Calculated properties

Calculations on Ir$_7$Co (#225) with WC yield a magnetic moment of 0.30 Bohr magnetons per atom.
With optB86b-vdW+SOC, we obtain for Ga$_2$Fe (#47) a magnetic moment of 0.00 Bohr magnetons per atom.
With LDA+U, we obtain for CoTeO (#129) a magnetic moment of 0.97 Bohr magnetons per atom.
With BLYP, we obtain for GaNi$_2$Mg (#123) (lattice fixed to that of MgPt$_2$Ga) a magnetic moment of 0.00 Bohr magnetons per atom.
Calculations on RuFeCaGe$_2$ (#119) with r2SCAN+rVV10 yield a magnetic moment of 0.50 Bohr magnetons per atom.
Calculations on MnRbSe$_2$ (#119) with DFT-r2SCAN yield a magnetic moment of 1.00 Bohr magnetons per atom.
Calculations on WCu2Ni (P4/mmm) (on the lattice of WRu2Ni) with r2SCAN+rVV10 yield a magnetic moment of 0.71 Bohr magnetons per atom.
With BEEF-vdW, we obtain for RhNiCu (P4mm) a magnetic moment of 0.43 Bohr magnetons per atom.
Calculations on FeLiF$_6$ (#148) (lattice fixed to that of LiOsF$_6$) with DFT (LDA) (remark: doubtful: it relaxed to a cell whose proportions differ from the given one's by over 8%) yield a magnetic moment of 0.38 Bohr magnetons per atom.
Calculations on Au$_8$FeMnSc$_2$ (#139) with rVV10 yield a magnetic moment of 0.58 Bohr magnetons per atom.
Calculations on VTe2 (P-6m2) (-1% biaxial strain in the (0001) plane) with DFT-HSE06 yield a magnetic moment of 0.33 Bohr magnetons per atom.
Calculations on Ruddlesden-Popper Fe$_2$Sr$_3$O$_6$ (+3% [001]/[110] shear strain) with HISS (remark: not the ground state) yield a magnetic moment of 0.91 Bohr magnetons per atom.
Calculations on Au$_2$Ti (#139) (+2.4% equibiaxial strain in (100)) with DFT-HSE06 yield a magnetic moment of 0.26 Bohr magnetons per atom.
Calculations on CrO (P42/mmc) with WC (remark: not the ground state) yield a magnetic moment of 1.62 Bohr magnetons per atom.
With DFT (LDA), we obtain for GaAuV (#189) (remark: not the ground state) a magnetic moment of 0.64 Bohr magnetons per atom.
Calculations on LaPrSc2Pt4Zn2 (C222) with DFT-r2SCAN yield a magnetic moment of 0.24 Bohr magnetons per atom.
With DFT-PBEsol, we obtain for Ti$_3$WN$_4$ (#25) a magnetic moment of 0.17 Bohr magnetons per atom.
Calculations on InCoNiSc (#216) (lattice fixed to that of ScIrCoIn) with WC yield a magnetic moment of 0.23 Bohr magnetons per atom.
Calculations on MnCa$_2$O$_3$ (#164) with PBEsol+SOC yield a magnetic moment of 0.83 Bohr magnetons per atom.
Calculations on ZnCoFe$_2$ (#99) with TPSS yield a magnetic moment of 1.64 Bohr magnetons per atom.
With optB86b-vdW, we obtain for CoPt8 (I4/mmm) a magnetic moment of 0.43 Bohr magnetons per atom.
Calculations on PbCo$_2$La$_2$Si (#99) with DFT-HSE06 yield a magnetic moment of 0.63 Bohr magnetons per atom.
Calculations on NiCu7 (Fm-3m) (on the lattice of PdCu7) with DFT (LDA) yield a magnetic moment of 0.00 Bohr magnetons per atom.
With DFT-r2SCAN, we obtain for NiVLa$_2$O$_6$ (#148) (remark: not the ground state) a magnetic moment of 0.30 Bohr magnetons per atom.
With DFT-PBEsol, we obtain for RuCaO$_4$F (#12) a magnetic moment of 0.14 Bohr magnetons per atom.
Calculations on FeAu (P4/nmm) with WC yield a magnetic moment of 1.33 Bohr magnetons per atom.
Calculations on NiPtCo$_2$Cu$_2$ (#123) (-1% equibiaxial strain in (001)) with DFT-r2SCAN yield a magnetic moment of 0.74 Bohr magnetons per atom.
With PBEsol+SOC, we obtain for Ru$_2$CrV (#123) a magnetic moment of 0.63 Bohr magnetons per atom.
Calculations on CdMnCl$_2$ (#12) with SOGGA yield a magnetic moment of 0.00 Bohr magnetons per atom.
Calculations on VZrI$_6$ (#162) with DFT (LDA) (remark: not the ground state) yield a magnetic moment of 0.34 Bohr magnetons per atom.
Calculations on CsRb2MnO4 (I-4) with HISS yield a magnetic moment of 0.25 Bohr magnetons per atom.
With DFT-HSE06, we obtain for NiLuF$_6$ (#148) (lattice fixed to that of LuRhF$_6$) a magnetic moment of 0.12 Bohr magnetons per atom.